Compound & Case & Functional & Remark & Result \\
\hline
amorphous In-Ga-Zn oxide (In:Ga:Zn = 4:2:3) & In atom (bonded to 6 O; 3.82 Å from the defect) at an O vacancy holding one H (charge +1; as H on metal; the missing O was bonded to 1 In, 1 Ga and 1 Zn; nearest metals Ga at 2.0 Å, Zn at 2.0 Å, In at 2.2 Å, In at 3.2 Å and In at 3.3 Å) & HSE06 on r2SCAN geometries & such values missed their lab check, which had only other elements; a learned potential made the glass; includes a lasting rearrangement of the glass & ¹¹⁵In nuclear quadrupole coupling constant (C_Q) 163 MHz \\
amorphous phase of In-Ga-Zn-O with 2:1:1 cation stoichiometry & In atom (bonded to 6 O at 2.07 to 2.33 Å), defect-free, quenched sample 2 & r2SCAN meta-GGA & such values missed their lab check, which had only other elements; a learned potential made the glass & ¹¹⁵In nuclear quadrupole coupling constant (C_Q) 200 MHz; electric-field-gradient (EFG) asymmetry η 0.63 \\
low-density non-crystalline InGaZnO4 (mass density 5.53 g/cm³) & In atom (bonded to 4 O; to 5 O without the defect; 2.80 Å from the defect) at an O vacancy (charge +2; the missing O was bonded to 3 In and 1 Zn; nearest metals In at 2.2 Å, In at 2.4 Å, In at 2.8 Å, In at 3.3 Å and Zn at 3.5 Å) & HSE06 on r2SCAN geometries & such values missed their lab check, which had only other elements; a learned potential made the glass; includes a lasting rearrangement of the glass & ¹¹⁵In nuclear quadrupole coupling constant (C_Q) -333 MHz \\
amorphous phase of In-Ga-Zn-O with 2:2:1 cation stoichiometry & In atom (bonded to 6 O; 3.88 Å from the defect) at interstitial H (charge +1; as a hydroxyl; nearest metals In at 2.3 Å, Ga at 2.6 Å, In at 2.6 Å, In at 2.7 Å and Ga at 2.9 Å) & r2SCAN meta-GGA & such values missed their lab check, which had only other elements; a learned potential made the glass & ¹¹⁵In nuclear quadrupole coupling constant (C_Q) -150 MHz; electric-field-gradient (EFG) asymmetry η 0.74 \\
amorphous phase of In-Ga-Zn-O with 10:1:1 cation stoichiometry & In atom (bonded to 6 O at 2.09 to 2.41 Å), defect-free, quenched sample 2 & LAK on r2SCAN geometries & such values missed their lab check, which had only other elements; a learned potential made the glass & ¹¹⁵In nuclear quadrupole coupling constant (C_Q) 201 MHz \\
amorphous In-Zn mixed oxide with a molar In-to-Zn ratio of 1:3 & In atom (bonded to 5 O; 2.82 Å from the defect) at an O vacancy (charge +2; the missing O was bonded to 3 In and 1 Zn; nearest metals Zn at 1.7 Å, In at 2.6 Å, In at 2.7 Å, In at 2.8 Å and Zn at 3.2 Å) & LAK on r2SCAN geometries & such values missed their lab check, which had only other elements; a learned potential made the glass; includes a lasting rearrangement of the glass & ¹¹⁵In nuclear quadrupole coupling constant (C_Q) 252 MHz \\
amorphous In-Zn oxide (In:Zn = 5:1) & In atom (bonded to 5 O; 3.15 Å from the defect) at an O vacancy holding one H (charge -1; as H on metal; the missing O was bonded to 3 In; nearest metals In at 1.9 Å, In at 2.0 Å, In at 2.4 Å, In at 2.7 Å and Zn at 4.0 Å) & HSE06 on r2SCAN geometries & such values missed their lab check, which had only other elements; a learned potential made the glass; the structure isn't a minimum in HSE06; it may ionize in a larger cell; metals trap two of the electrons, and in HSE06 such forms are almost never as stable as charge +1 & ¹¹⁵In nuclear quadrupole coupling constant (C_Q) 334 MHz \\
amorphous phase of In-Ga-Zn-O with 1:2:1 cation stoichiometry & In atom (bonded to 5 O at 2.07 to 2.22 Å), defect-free, quenched sample 1 & LAK on r2SCAN geometries & such values missed their lab check, which had only other elements; a learned potential made the glass & ¹¹⁵In nuclear quadrupole coupling constant (C_Q) 154 MHz \\